| Crystal | Symmetry | Method | Remark | Computed band gap [eV] |
|---|---|---|---|---|
| Rb2Co(SeO4)2·6H2O | P21/c | HSE06 hybrid DFT | - | 4.6 |
| CuCrF₅ | #12 | HSE06 hybrid DFT | - | 4.3 |
| Er₂ZnS₄ | #62 | HSE06 hybrid DFT | 4f levels left out | 3.4 |
| CuN₄S₄Cl₂ | #62 | r2SCAN+rVV10 | - | 1.1 |